According to r2SCAN, LiGeBiTe$_3$ (P3m1, trigonal) has a ΔE$_f$ of -0.40 eV per atom.
At the r2SCAN level, a neutral germanium-on-nitrogen antisite (GeN) (site 3 of 4) in ZnGa$_4$GeN$_6$ (Cm, monoclinic) (periodic cell with 36 atoms) shows an average outward movement of the atoms coordinating the defect site of 0.296 Å and a largest host-atom relaxation distance of 0.411 Å.
According to rVV10, Ge substituting for Pb in HPb2PF10 (P-1) (1 in 4) has a computed width of the largest electronic gap close to E$_F$ of 4.898 eV and a computed E$_{gap}$ (HOMO-LUMO) of 4.898 eV.
At the PBEsol level, Fr$_2$Ni$_3$S$_4$ (Fmmm, orthorhombic) (remark: without LO-TO splitting) shows a highest phonon wavenumber at q = 0 (without LO–TO splitting) of 377 cm^-1.
According to HSE06, germanium substituting for arsenic (GeAs) (site 1 of 2) in Sc$_6$P$_2$As$_3$Sb (P$\bar{1}$, triclinic) (substitution level 1/9) (remark: doubtful: it includes the strain energy of another functional's geometry) has an energy of substitution of 1.96 eV.
At the HSE03 level, strontium selenate(001) (I4$_1$/a, tetragonal) (9.1-Å-thick slab) shows a computed E$_{gap}$ of 5.51 eV.
According to EAM (force field), Fe$_4$CoNi$_{11}$ (P4/mmm, tetragonal) has a G$_{Hill}$ of 68.36 GPa, a polycrystalline Young's modulus (Hill) of 179.4 GPa, an elastic stiffness coefficient c$_{11}$ of 201.0 GPa, an elastic stiffness coefficient c$_{12}$ of 139.2 GPa, an elastic stiffness coefficient c$_{13}$ of 138.7 GPa and an elastic stiffness coefficient c$_{33}$ of 200.4 GPa.
At the r²SCAN+SOC level, a neutral vacant palladium site (VPd) in WPd$_{12}$ (Im$\bar{3}$, cubic) (26-atom simulation cell, W-rich chemical potentials) (remark: doubtful: it includes the strain energy of another functional's geometry) shows a formation enthalpy of 1.39 eV.
At the LDA level, Zn4Te3Se (R-3m) (remark: doubtful: it includes the strain energy of another functional's geometry) shows a mixing energy relative to ZnTe and ZnSe in the R$\bar{3}$m structure of 7.220 meV per atom.
At the r²SCAN+SOC level, cadmium substituting for copper (CdCu) in BaLaCuO$_4$ (I4mm, tetragonal) (substitution level 1/5) (remark: doubtful: the average over energy may be far from the value at the Fermi level itself, and can even change the other way) shows a near-Fermi-level density of states (DOS, window half-width ≈ 0.4 eV) of 0.265 states/eV per atom.
At the r2SCAN level, a neutral H vacancy in Na2HOBr (P21/m) (30-atom cell) shows a net magnetic moment of the simulation cell (spin only) of 1 μB and a maximum atom-resolved spin moment of 0.896 μB.
According to r²SCAN+SOC, a neutral Sc vacancy in ScIr2In (P4/mmm) (32-atom cell, from the pure elements) has a formation enthalpy of 4.99 eV.